orthorhombic Ba<sub>3</sub>P<sub>4</sub>(010)/post-perovskite CaPtO<sub>3</sub>(010) stack | r²SCAN+rVV10 with HSE06 band edges | hole barrier from Ba<sub>3</sub>P<sub>4</sub> into CaPtO<sub>3</sub> 1.18 eV | electron barrier from CaPtO<sub>3</sub> into Ba<sub>3</sub>P<sub>4</sub> -0.86 eV